Simulation summary

Compound	Space group	Theory	Specific isochoric heat capacity c_v at T = 298 K [kJ/(kg K)]
layered CoLiO2	No. 166	r2SCAN+U	0.709
raspite (WPbO4)	-	r²SCAN	0.255
scheelite-type VHoO4	-	r²SCAN	0.394
γ-Ca2SiO4	No. 62	r²SCAN	0.726
TlFeBr3 (thallium iron bromide)	No. 62	r2SCAN+U+rVV10	0.244
Ge2B2O5	P1	r²SCAN	0.566
Mg5CoO6 (magnesium cobalt oxide)	No. 12	r2SCAN+U	0.813
La(CN2)Cl	P21/m	r²SCAN	0.431